1. the reaction BH2Cl* → BH2* + Cl* on Mo(111): harmonic transition-state theory on optB88-vdW//rev-vdW-DF2 (remark: the same calculation in rev-vdW-DF2 missed its lab check on barriers) log10 of the forward rate constant in s⁻¹ (200 °C) 12.6, log10 of the forward rate constant in s⁻¹ (300 °C) 12.7, log10 of the forward rate constant in s⁻¹ (400 °C) 12.7, log10 of the backward rate constant in s⁻¹ (300 °C, per site at unit coverages) 2.9, log10 of the reaction probability per collision from the gas (300 °C) 0.0
2. surface reaction CH3OH(ads) + F(ads) → CH3O(ads) + HF(ads) on Ir(111): harmonic transition-state theory on RPBE//rev-vdW-DF2 (remark: a lower minimum lies just before the saddle) log10 of the forward rate constant in s⁻¹ (200 °C, per site at unit coverages) 12.5, log10 of the forward rate constant in s⁻¹ (300 °C, per site at unit coverages) 12.8, log10 of the forward rate constant in s⁻¹ (400 °C, per site at unit coverages) 13.0
3. CH3NH* → CH3N* + H* on Ru(10-11): harmonic transition-state theory on RPBE//rev-vdW-DF2 log10 of the forward rate constant in s⁻¹ (200 °C) 6.9, log10 of the forward rate constant in s⁻¹ (300 °C) 8.1, log10 of the forward rate constant in s⁻¹ (400 °C) 8.9, log10 of the backward rate constant in s⁻¹ (300 °C, per site at unit coverages) 0.4
4. surface reaction Rh(CH2CHCH2)(CO)2(ads) + O(ads) → Rh(CH2CHCH2)(CO)(ads) + CO2(ads) on Rh(211): harmonic transition-state theory on optB88-vdW//rev-vdW-DF2 (remark: the same calculation in rev-vdW-DF2 missed its lab check on barriers; the saddle is only one stage's, and another may be higher; DFT didn't follow the whole path) log10 of the forward rate constant in s⁻¹ (200 °C, per site at unit coverages) -2.8, log10 of the forward rate constant in s⁻¹ (300 °C, per site at unit coverages) -0.1, log10 of the forward rate constant in s⁻¹ (400 °C, per site at unit coverages) 1.9, log10 of the backward rate constant in s⁻¹ (300 °C, per site at unit coverages) 3.7